Compound, Space group, Case, Functional, Remark, Result
non-crystalline In–Ga–Zn oxide with [In]:[Ga]:[Zn] = 3:1:1, -, "In atom (bonded to 5 O; 2.76 Å from the defect) at interstitial H (charge +1; as a hydroxyl; nearest metals In at 2.5 Å, Zn at 2.6 Å, In at 2.8 Å, In at 2.8 Å and Zn at 2.8 Å)", r²SCAN, "such values missed their lab check, which had only other elements; a learned potential made the glass; includes a lasting rearrangement of the glass; the sign means little, as η is near 1", ¹¹⁵In NMR quadrupolar coupling parameter C_Q -191 MHz; EFG asymmetry parameter η 0.99
alpha-quartz GeO2, P3121, As on Ge's site, HSE, -, "nearest-neighbour As–O distance, charge state +1 1.67 Å; off-center displacement of As (charge state +1) 0.05 Å; nearest-neighbour As–O distance, charge state -1 1.77 Å; off-center displacement of As (charge state -1) 0.26 Å"
gaseous zirconium tetrafluoride (ZrF4), -, "F atom (bonded to Zr; one of 4 alike), free molecule", r2SCAN on r2SCAN+rVV10 geometries, -, "atoms-in-molecules (AIM) charge on F in the ground state -0.68 e; QTAIM charge of F in the presence of the core hole, including the hole's charge 0.06 e"
gaseous SnCl3(StBu)⁻, -, "doublet, anion of: (tert-butanethiolato)trichlorotin", ωB97X-D3(BJ), -, shortest center-to-ligand Sn-Cl distance 2.400 Å; maximum Sn–Cl distance (central atom to ligand) 2.541 Å; tin–sulfur distance 2.431 Å; minimum bond angle θ(Cl–Sn–Cl) 98 °; maximum Cl–Sn–Cl valence angle 151 °; θ_min(Cl–Sn–S) 92 °
NH2(ads) → NH(ads) + H(ads) on Si-terminated NbSi2(10-12), -, -, rev-vdW-DF2, the surface itself rearranges, "N-H bond length in the transition state (breaking bond) 1.46 Å; imaginary frequency of the transition state (magnitude, rigid slab) 1326 cm⁻¹; q_Bader(ads) at the TS -1.11 e; ZPE correction to the forward barrier -0.20 eV"
non-crystalline In-Zn oxide of metal composition In:Zn = 1:3, -, "O atom (bonded to 1 In and 3 Zn; 2.93 Å from the defect) at interstitial H (charge -1; as H on metal; nearest metals Zn at 1.6 Å, Zn at 1.7 Å, Zn at 2.6 Å, Zn at 2.6 Å and Zn at 2.8 Å)", LAK on r2SCAN geometries, such values missed their lab check; a learned potential made the glass; usually not the lowest form at this charge; includes a lasting rearrangement of the glass, electric quadrupole coupling constant C_Q of the O-17 nucleus -1.56 MHz
rutile-phase TiO2 with 1 substitutional Sn on the Ti sublattice per 8-formula-unit supercell, -, "fully strained epitaxial (110) film on SnO2, monoclinic Cm phase, ideal rutile axes, a ≤ b", PBEsol on r2SCAN+rVV10 geometries, this method missed its lab check, aa component of the electronic dielectric tensor 6.35; high-frequency dielectric constant along b 6.35; clamped-ion dielectric constant in the c direction 7.09
YAgSi, P-62m, r2SCAN structure, GGA-PBEsol, -, Sharvin conductance per unit area through the (0001) plane 0.126 ×10¹⁵ S/m²; Sharvin conductance per unit area through the (10-10) plane 0.0785 ×10¹⁵ S/m²; Sharvin conductance per unit area through the (11-20) plane 0.0770 ×10¹⁵ S/m²; Sharvin conductance per unit area through the (10-11) plane 0.117 ×10¹⁵ S/m²
Al at the fcc Cu Σ9 (221)[1-10] symmetric tilt GB, -, A = 0.77 nm² per solute, r²SCAN, not checked against measurements, "surface binding energy of the solute relative to a substitutional site in bulk Cu, negative for binding, at the most stable site on either fracture surface -0.15 eV"
YPdGe, Imm2, "r2SCAN structure, axes a < c < b", r²SCAN, -, "resistivity–mean free path product for transport along a, constant-λ approximation 14.3 ×10⁻¹⁶ Ω m²; ρλ along the b axis at constant λ 49.0 ×10⁻¹⁶ Ω m²; c-axis ρ₀λ figure of merit in the constant-mean-free-path approximation 41.3 ×10⁻¹⁶ Ω m²; ρλ (constant λ, from direction-averaged σ) 26.2 ×10⁻¹⁶ Ω m²"
bare a-Al2O3, -, "reaction O-[C4H12NSi]* + HfCl4 → O-HfCl3* + [C4H12NSi]Cl* at a full inhibitor layer of (dimethylamino)trimethylsilane (bound by SiMe3(NMe2) → SiC4H12N* + CH3*; 0.9 per nm²), 1.11 nm² periodic slab, gas held at 10 Pa", transition-state theory on ωB97M-V//r2SCAN+rVV10, "not checked against measurements; from a constrained structure, not a true saddle; one patch of a glass that a learned potential made; with estimated vibrations", "log10 of the surface reaction rate constant relative to the adsorbed state, k in s⁻¹, T = 250 °C -11.2"
corundum-type Ga2O3, -, Pd dopant on a Ga site (Pd_Ga), r2SCAN with HSE06 band edges, a further charge may be stable, most positive thermodynamically stable charge state 1 e; lowest charge state that is stable -1 e
4H-SiC, P63mc, "Al dopant on a Si site (Al_Si), global-minimum configuration found for each charge state", HSE, not checked against measurements, "thermodynamic transition level ε(0/-1) relative to the valence band maximum at a hydrostatic volumetric strain of -1.5% 0.234 eV; thermodynamic transition level ε(0/-1) relative to the valence band maximum at a hydrostatic volumetric strain of +1.5% 0.228 eV; (0/-1) charge transition level above the VBM at -2% biaxial strain in the (001) plane 0.242 eV; defect level E(0/-1) − Ev in the most stable orientation, uniaxially stressed along [100] to -1% strain 0.233 eV; defect level E(0/-1) − Ev in the most stable orientation, uniaxially stressed along [100] to +1% strain 0.227 eV"
gaseous Mo(OSiH2OSiH2OH)(N(CH3)2)3, -, -, PBE0-D3(BJ)//ωB97X-D3(BJ), -, singlet–triplet gap (ET − ES) 25.2 kJ mol⁻¹
gas-phase ion-pair formation e⁻ + Ti(NEtMe) → Ti⁻ + NEtMe⁺ (rearranged) + e⁻, -, -, PBE0-D3(BJ)//ωB97X-D3(BJ), not checked against measurements; a ground state's spin is unsure, thermochemical threshold Eth(0 K) 7.97 eV
gaseous GeHEt2, -, name: diethylhydridogermanium, ωB97M-V//ωB97X-D3(BJ), -, cation relaxation energy (E_relaxed − E_neutral geometry) -0.89 eV; energy change on structural relaxation of the anion after vertical electron attachment -0.62 eV
bare RuAl (110) substrate, -, "F atom (bonded to Al and Ru of the surface) of reacted XeF2 (split into Xe (on Ru), F (on Al) and F (on Al and Ru)), coverage 1.00 × 10¹⁴ cm⁻²", r2SCAN on r2SCAN+rVV10 geometries, other products may be lower, "atoms-in-molecules (AIM) charge on F in the ground state -0.85 e; QTAIM charge of F in the presence of the core hole, including the hole's charge -0.11 e; screening electrons gained by the adsorbate with the core hole (Bader count, which overstates charge transfer) 0.29"
OH-bearing a-InGaZnO4 + 1.7 HCl(ads)/nm² in a rearranged geometry, -, 1.16 nm² surface cell, r2SCAN+rVV10, "a rebuilt layer, which a real surface needn't reach; one patch of a glass that a learned potential made", "vacuum level shift relative to the unmodified surface, referenced to the electrostatic potential deep in the slab 0.41 eV"
the reaction Ru(CH2CHCHCH2)(PhEt)* → Ru(CH2CHCHCH2)* + PhEt* on Ru(0001) precovered with 1.3 PhEt per nm², -, "1.59 nm² cell, PhEt: ethylbenzene", RPBE//rev-vdW-DF2, an earlier saddle may be higher, "apparent activation barrier, referenced to the gas-phase reactant 0.77 eV"
gas-phase dissociation InMe2(acac) → InMe2 + acac, -, acac: acetylacetonato, r2SCAN-D4//ωB97X-D3(BJ), not checked against measurements, energy required to break the bond at T = 0 K 4.01 eV
tetragonal (P42/nmc) ZrO2 with Sn on 18.8% of the cation sites, -, "stress-free, one quasi-random Zr26Sn6O64 cell", DFT-LDA, not checked against measurements, shortest pseudocubic lattice parameter 5.039 Å; length of the middle pseudocubic axis 5.040 Å; longest edge of the pseudocubic cell 5.163 Å
bare W(110), -, "C atom (in C8H10O2Ru; bonded to 2 H, C and Ru; one of 2 alike) of reacted tricarbonyl(2,3-dimethylbutadiene)ruthenium (split into C8H10O2Ru (on W) and CO (on W)), coverage 0.88 per nm²", r2SCAN ΔSCF on r2SCAN+rVV10 geometries, not checked against measurements; other products may be lower, "initial-state part of the C 1s shift (relative to C bonded to 2 H, C and Ru in gaseous Ru(dmbd)(CO)3, after adding the adsorbate-free surface's work function) 0.76 eV"
gas-phase reaction TaCl4(OEt) → TaCl4(OH) + C2H4, -, -, transition-state theory on r2SCAN-D4//PBE0-D3(BJ), not checked against measurements, lg(k∞/s⁻¹) at T = 200 °C -8.5; lg(k∞/s⁻¹) at T = 300 °C -4.6; lg(k∞/s⁻¹) at T = 400 °C -1.8
non-crystalline In–Ga–Zn oxide with [In]:[Ga]:[Zn] = 2:2:1, -, "Ga atom (bonded to 4 O; 3.39 Å from the defect) at interstitial H (charge -1; as H on metal; nearest metals In at 1.7 Å, In at 3.1 Å, In at 3.2 Å, Ga at 3.4 Å and Ga at 3.5 Å)", r²SCAN, "such values missed their lab check; a learned potential made the glass; usually not the lowest form at this charge; includes a lasting rearrangement of the glass; the sign means little, as η is near 1", C_Q(⁷¹Ga) 18.2 MHz; EFG asymmetry parameter η 0.94